DFT results

HSE06 hybrid DFT predicts that substitutional zinc (Zn_Si) near the interface in an amorphous SiO2-on-InGaZnO4 stack, both layers amorphous (z = 0.5 Å into a-SiO2 (z = 0 at interface 2), bonding neighbors: 4 O) (remark: one site in one model; shallow levels aren't counted; includes a wider rearrangement of the stack) has a stable charge state at the VBM of amorphous InGaZnO4 of 0.00 e and a stable charge state with the Fermi level at the conduction band minimum of a-InGaZnO4 of -2 e.

TASK gives C on O's site near the interface of amorphous Al2O3 on amorphous InGaZnO4 (6.3 Å into the amorphous InGaZnO4 from interface 2) (remark: one site in one model; shallow levels aren't counted; includes a wider rearrangement of the stack; a lower state of another sort isn't counted) a stable charge state at the VBM of amorphous InGaZnO4 of 6 e and a stable charge state with the Fermi level at the conduction band minimum of a-InGaZnO4 of 4 e.